Compound & Symmetry & Case & Functional & Remark & Result \\
\hline
SrPt2In2 & P21/m & - & HSE06 hybrid DFT & - & DOS within ~0.4 eV of E$_{F}$ 0.394 states/eV per atom \\
rubidium thallium fluoride (RbTl$_{2}$F$_{7}$) & Cmmm & (100)-oriented surface, d$_{slab}$ = 3.4 Å & HSE06 hybrid DFT & - & calculated bandgap 3.97 eV \\
defect chalcopyrite CdAl$_{2}$Se$_{4}$ & - & aluminum-site gallium (GaAl) (site 1 of 2), sublattice concentration 1/10 & r2SCAN meta-GGA & - & unit-cell parameter a 5.820 angstrom; c-axis length 10.77 angstrom; doped-site bond distance d$_{avg}$, averaged over the 4 nearest neighbours 2.420 angstrom; change in average atomic volume 0.041 % \\
Ru-Cu-Al compound Ru$_{3}$CuAl$_{6}$ & Amm2 & (010)-oriented surface, d$_{slab}$ = 8.7 Å & DFT (PBEsol) & - & vacuum work function 4.70 eV \\
Mg-Pd-Sn compound Mg$_{5}$Pd$_{6}$Sn & P2/m & (001)-oriented surface, d$_{slab}$ = 6.6 Å & HSE03 & - & calculated bandgap 0.00 eV \\
potassium sodium indium bromide (K$_{2}$NaInBr$_{4}$) & P2/m & neutral missing sodium atom (VNa), 32-atom cell, chemical potentials of the pure elements & HSE06 hybrid DFT & doubtful: it includes the strain energy of another functional's geometry & formation energy E$_{f}$ 3.35 eV \\
Cd$_{2}$HgS$_{2}$Te & I-4m2 & tellurium-site antimony (SbTe), sublattice concentration 1/5 & r2SCAN meta-GGA & - & unit-cell parameter a 4.312 angstrom; c-axis length 18.47 angstrom; doped-site bond distance d$_{avg}$, averaged over the 4 nearest neighbours 2.756 angstrom; change in average atomic volume -0.034 % \\
Pd-Ag-Cu compound Pd$_{2}$AgCu$_{3}$ & P4/mmm & (101)-oriented surface, d$_{slab}$ = 11.4 Å & r2SCAN+rVV10+SOC & - & surface energy 1.99 J/m² \\
Ta2NiS4 & P-3m1 & sheet, 1 layer & v2-sregTM & - & DOS within ~0.2 eV of E$_{F}$ 0.433 states/eV per atom; spin polarization near the Fermi level -4.00 %; largest local spin magnetic moment μ$_{spin}$ 0.833 μB \\
Ta-Nb-Cr-Fe compound TaNbCrFe & P4mm & - & HSE06 hybrid DFT & - & total magnetic moment per atom 0.35 μ_B/atom \\
barium iridium germanide (BaIrGe) & P4/nmm & - & DFT (PBEsol) & without LO-TO splitting & top zone-centre optical mode 239 cm-1 \\
Cd$_{3}$SbBr$_{3}$ & Pm & - & r2SCAN meta-GGA & - & unit-cell parameter a 7.444 angstrom; unit-cell edge length b 4.735 angstrom; c-axis length 7.517 angstrom \\
Ag$_{2}$Te$_{2}$S & C2/m & (010)-oriented surface, d$_{slab}$ = 8.5 Å & r2SCAN meta-GGA & - & DOS within ~0.2 eV of E$_{F}$ 0.395 states/eV per atom \\
iridium silicide (Ir$_{2}$Si) & Pnma & silicon-site gold (AuSi), sublattice concentration 1/8 & r2SCAN meta-GGA & - & DOS within ~0.4 eV of E$_{F}$ 0.514 states/eV per atom \\
Ta-Ni-Al compound Ta$_{2}$NiAl$_{3}$ & R-3m & aluminum-site lead (PbAl), sublattice concentration 1/12 & optB88-vdW & - & DOS within ~0.4 eV of E$_{F}$ 0.501 states/eV per atom \\
NbMo$_{5}$CN$_{5}$ & Pm & - & r2SCAN meta-GGA & - & density 8.846 g/cc; mean nearest-neighbor separation 2.175 angstrom; unit-cell parameter a 5.005 angstrom; unit-cell edge length b 2.889 angstrom; c-axis length 8.499 angstrom; β (conventional cell) 90.02 deg \\